First-principles data

Task: estimate the r2SCAN result for the (010) surface of AgCuS (Cmcm) (6.7 Å film).
Answer: surface energy 0.41 J/m2